Computed values

compound	symmetry	theory	result
orthorhombic yttrium ruthenium vanadium oxide YRuVO₆	Pna2₁, orthorhombic	DFT-r2SCAN	cell volume per atom 11.2 Å^3/atom
triclinic ScTaO₃S	P-1, triclinic	r²SCAN+rVV10	calculated energy band gap 2.53 eV